Calculated properties

compound, symmetry, case, method, remark, result
B21C2, C2/m, -, r2SCAN, -, average volume per atom 7.3 Å³ per atom
orthorhombic ZrGe₅, Cmcm, spin-restricted, r2SCAN, -, calculated band-gap energy 0.00 eV
tetragonal SmTc₂Si₂, I4/mmm, (112)-oriented surface, r2SCAN, -, E_surf 1.81 J/m²
orthorhombic RuCuZn₂, Cmcm, -, r2SCAN, -, average volume per atom 12.9 Å³ per atom
trigonal TaB₆, P3m1, -, r2SCAN, -, D_calc 6.75 g/cm3; E_compound − E_competing phases 118 meV/atom; cohesive energy Ec 6.67 eV/atom; DOS at the Fermi level 0.16 per eV per atom
triclinic MgMn₅Ti(PO₄)₆, P1, -, r2SCAN+U, -, D_calc 3.33 g/cm3; E_compound − E_competing phases 43 meV/atom
monoclinic CoMnO₂(BO₃), P2₁/c, -, r2SCAN+U, -, D_calc 5.04 g/cm3; E_compound − E_competing phases 54 meV/atom
rhombohedral Ac₂MgAgSbAs₂, R3m, (01-18)-oriented surface, r2SCAN+rVV10, -, E_surf 0.75 J/m²
hexagonal Cu₃VS₃, P6₃/mmc, -, r2SCAN+rVV10, -, calculated band-gap energy 0.00 eV
tetragonal Sn₅Ge₄, I-4m2, -, r2SCAN, -, average volume per atom 29.5 Å³ per atom
rhombohedral Ti₁₅FeC₁₅N, R-3m, -, r2SCAN, -, calculated band-gap energy 0.00 eV
monoclinic ZnFeInO₄, Cm, -, r2SCAN+U, the magnetic order is undecided, largest atomic magnetic moment 3.84 μB; magnetisation μ0M 0.23 T; energetic preference for ferromagnetism over the lowest-lying alternative ordering -118 meV per magnetic atom
Co9Si, Imma, (001) surface, r2SCAN, -, vacuum work function 4.75 eV
monoclinic Ge₂MoO₇, P2₁, -, r2SCAN+rVV10, -, calculated band-gap energy 2.10 eV
orthorhombic NaAg(NO₃)F, P2₁2₁2₁, (101)-oriented surface, r2SCAN, -, E_surf 0.21 J/m²
monoclinic HfTiMnNiSi₂, P2₁/m, -, optB88-vdW, -, average volume per atom 14.2 Å³ per atom